We ran r²SCAN+U on orthorhombic Fe3Ba4O10 (#64) and found that its V/N is 14.2 Å3/atom.
We ran DFT-r2SCAN on rhombohedral Be4LiP3 (#166) and found that its V/N is 13.3 Å3/atom.
When monoclinic PdCuCl6 (#12) is calculated with r²SCAN+rVV10, the V/N is 21.5 Å3/atom.
When triclinic Co5Fe (#2) is calculated with DFT-r2SCAN, the V/N is 11.1 Å3/atom.